C5Ta2TiW2 [#160]
functional: rMS-RPBEl
cell volume per atom: 10.6 A^3/atom

In5BP3Sb3 [P3m1]
functional: SevenNet-0 (machine-learned potential)
cell volume per atom: 28.2 A^3/atom

AuCd3Rh4 [#123]
functional: PET-OMat-S (machine-learned potential)
cell volume per atom: 16.7 A^3/atom

AsCuPZr2 [#156]
functional: PBEsol
cell volume per atom: 16.8 A^3/atom